Calculated properties

Within r2SCAN, an O atom (bonded to 3 Ga at 1.82 to 1.87 Å) in amorphous In-Ga-Zn oxide (In:Ga:Zn = 1:1:4) (defect-free, quenched sample 2) (remark: such values missed their lab check; a learned potential made the glass) is found to have a quadrupole coupling C_Q of ¹⁷O of 5.40 MHz and a field-gradient asymmetry η of 0.31.